one-shot HSE06 on r²SCAN+rVV10 orbitals and geometries predicts that a free-standing (100) film of 6 cation layers cut from monoclinic (P21/c) ZrO2 (with 2 HF taken up on each face per 28 Å² cell) (remark: not checked against measurements) has a surface energy σ (mean of both faces, relative to the crystal and free HF at 0 K) of -0.71 J m-2, an energy with respect to the bulk monoclinic (P21/c) phase and isolated HF at 0 K of -205.8 meV per cation and an adsorption energy per HF relative to the bare film (negative if favorable) of -2.023 eV. LDA on r²SCAN+rVV10 geometries gives a free-standing Hf<sub>0.5</sub>Zr<sub>0.5</sub>O<sub>2</sub> slab (parent phase: polar orthorhombic Pca21, orientation: (010), cation layers: 6) (polar axis c, Hf and Zr in alternate planes, 2×1 cell, bare) (remark: not checked against measurements) a surface energy σ (mean of both faces) of 1.91 J m-2, a relative energy with the bulk monoclinic (P21/c) phase set to zero of 570.2 meV per cation, an energy of the parent bulk crystal relative to the bulk monoclinic (P21/c) phase of 43.3 meV per cation and an absolute difference in E<sub>vac</sub> between the top and bottom surfaces of 0.00 eV. LDA on r²SCAN+rVV10 geometries gives a free-standing (110) slab of monoclinic (P21/c) HfO<sub>2</sub> with 8 cation layers (with 3 × (O replaced by 2 F) on each face per 38 Å² cell) (remark: not checked against measurements) a surface energy σ (mean of both faces, relative to the crystal and free HF and H2O at 0 K) of -0.76 J m-2, an energy above the monoclinic bulk (space group P21/c), with HF and H<sub>2</sub>O referenced to the free molecules at 0 K of -225.4 meV per cation, an E<sub>sub</sub> per substitution of 2 F for one O on the pristine slab, using HF and producing H<sub>2</sub>O (negative when energetically favoured) of -1.955 eV and an absolute difference in E<sub>vac</sub> between the top and bottom surfaces of 0.00 eV. HSE06 on r²SCAN+rVV10 geometries gives a freestanding (110)-oriented cubic fluorite CeO<sub>2</sub> (Fm-3m) film 8 cation layers thick (at -2% biaxial strain, bare) (remark: not checked against measurements) a surface energy σ (mean of both faces, relative to the equally strained crystal) of 1.16 J m-2, an energy relative to the bulk cubic (fluorite, Fm-3m) phase without strain of 374.5 meV per cation, an energy of the equally strained crystal that it was cut from relative to the bulk cubic (fluorite, Fm-3m) phase without strain of 13.8 meV per cation and an absolute difference in E<sub>vac</sub> between the top and bottom surfaces of 0.00 eV. one-shot HSE06 on r²SCAN+rVV10 orbitals and geometries predicts that a free-standing rutile (P42/mnm) GeO<sub>2</sub>(001) slab with 7 cation layers (bare) (remark: not checked against measurements) has a surface energy σ (mean of both faces) of 2.23 J m-2 and an energy above the bulk P42/mnm rutile phase of 770.9 meV per cation. RPBE on rescaled PBEsol geometries gives the (7 -1 1) face of Ir (Fm-3m) (unreconstructed, vicinal to (100)) (remark: not checked against measurements) a surface energy σ of 2.66 J m-2. RPBE on rescaled PBEsol geometries gives the (1 1 -2 10) face of Co (P6<sub>3</sub>/mmc) (unreconstructed, vicinal to (0001)) (remark: not checked against measurements) a surface energy σ of 2.19 J m-2. one-shot HSE06 on r²SCAN+rVV10 orbitals and geometries predicts that a free-standing (100) film of 6 cation layers cut from rutile (P42/mnm) SnO2 (2×1 cell, with 2 HF taken up on each face per 30 Å² cell) (remark: not checked against measurements) has a surface energy σ (mean of both faces, relative to the crystal and free HF at 0 K) of -0.52 J m-2, a 0 K formation energy E<sub>f</sub> relative to bulk rutile (P42/mnm) and HF(g) of -163.6 meV per cation and an adsorption energy per HF relative to the bare film (negative if favorable) of -1.765 eV. LDA on r²SCAN+rVV10 geometries gives a freestanding 6-cation-layer (001) slab cleaved from bulk C2/m β-Ga<sub>2</sub>O<sub>3</sub> (indexed on a 12.2 × 3.0 × 5.8 Å cell, 2×1 cell, with 1 NH3 taken up on each face per 37 Å² cell) (remark: not checked against measurements) a surface energy σ (mean of both faces, relative to the crystal and free NH3 at 0 K) of 0.55 J m-2, an energy relative to the bulk β (C2/m) phase and free NH3 at 0 K of 105.9 meV per cation and an adsorption energy per NH<sub>3</sub> relative to the bare film (negative if favorable) of -2.676 eV. r²SCAN+rVV10//rev-vdW-DF2 predicts that NiSi (201) (Pnma) (outer planes as cut: Ni/Si/Ni/Ni at depths of 0.0/0.2/0.3/1.1 Å, axes: 5.2 × 3.4 × 5.6 Å) (remark: not checked against measurements) has a surface energy σ (at mid-range chemical potentials) of 2.89 J m-2. r²SCAN on r²SCAN+rVV10 geometries predicts that an unsupported 4-cation-layer slab model of the brookite TiO<sub>2</sub> (010) surface (indexed on a 9.2 × 5.4 × 5.1 Å cell, bare) (remark: not checked against measurements) has a surface energy σ (mean of both faces) of 1.05 J m-2 and an absolute difference in E<sub>vac</sub> between the top and bottom surfaces of 0.00 eV. RPBE//rev-vdW-DF2 gives VSi<sub>2</sub> (10-13) (P6<sub>2</sub>22) (outer planes as cut: Si2/V/Si2/Si at depths of 0.0/0.3/0.6/0.9 Å) (remark: not checked against measurements) a surface energy σ (at mid-range chemical potentials) of 2.12 J m-2.